DFT results

According to DFT-HSE06, the V_Al–S_N complex in AlN (aluminum nitride) (charge -1, spin 1/2, about C1 symmetry, nucleus: Al with 4 N at 1.87 to 1.89 Å, 1.87 Å from the atom with the most spin) has a quadrupole coupling eQVzz/h of ²⁷Al of 3.13 MHz, a field-gradient asymmetry η of 0.82, a net spin on the atom (in its Voronoi cell) of -0.001 electrons, a net s spin on the atom (in its PAW sphere) of -0.003 electrons, a net p spin on the atom (in its PAW sphere) of -0.005 electrons and a net d spin on the atom (in its PAW sphere) of 0.004 electrons.

At the r2SCAN on HSE06 geometries level, the La_Al–Cl_O complex in alpha-alumina in R-3c, no. 167 (charge 0, spin 1/2, about C1 symmetry, nucleus: Al with 6 O at 1.85 to 2.11 Å, 2.95 Å from the atom with the most spin) (remark: this charge is never the stable one) shows a quadrupole coupling eQVzz/h of ²⁷Al of 7.64 MHz and a net spin on the atom (in its Voronoi cell) of 0.183 electrons.